Simulation summary

Mo2P3As (Cm) / PBEsol / DOS within ~0.4 eV of EF: 0.189 states/eV per atom
Y₃NiGa₃Sn₂ (P31m), neutral antisite Ga on the Sn sublattice, 27-site supercell, all Δμ = 0 relative to the elemental phases / optPBE-vdW (remark: doubtful: it includes the strain energy of another functional's geometry) / defect formation enthalpy ΔHf: -0.21 eV
Ga₂SeS (Pmn2₁), sheet, layer count 1 / rVV10 / computed direct band gap: 1.982 eV
La2Y3Bi4Sb (Imm2) / MACE-MPA-0 (machine-learned potential) / transverse sound velocity vt of the polycrystalline aggregate: 1.960 km s⁻¹ / Debye temperature ΘD from the average sound velocity: 200.9 K
TiV5 (P2/m) / PBEsol / lattice constant a: 4.315 Å / unit-cell parameter b: 2.986 Å / lattice parameter c: 6.648 Å / mass density: 6.199 g/cc / average nearest-neighbor distance: 2.515 Å / average distance d_avg from Ti to the 14 nearest atoms: 2.800 Å
UCu₂P₂ (P-3m1), (11-20) slab, 5.8 Å thin film / PBEsol (remark: doubtful) / magnetic moment: 0.40 μB per atom
TiTe (P4/nmm), sheet, 3 layers / r²SCAN / computed band gap Eg: 0.00 eV
SnAsTe₃, Pb-for-As substitution in a sheet, 1 in every 7 substituted / LDA (remark: doubtful: the cells may differ in a second way, such as a distortion that only some of them made, so their differences needn't come from the stated change) / electron work function: 5.17 eV